| formula | theory | remark | static dielectric constant |
|---|---|---|---|
| amorphous Ge48Se32S20 (at.%) | r2SCAN | a learned potential made the glass | 19.1 |
| amorphous In2O3–MgO–SnO2–ZnO (38.9 mol% In2O3, 29.2 mol% MgO, 22.2 mol% SnO2, 9.7 mol% ZnO) | r2SCAN | a learned potential made the glass | 14.3 |
| amorphous Si42Al23Zr23B12 oxide | r2SCAN | a learned potential made the glass | 6.95 |
| amorphous La2O3–HfO2 (52.7 mol% La2O3, 47.3 mol% HfO2) | r2SCAN | a learned potential made the glass | 23.5 |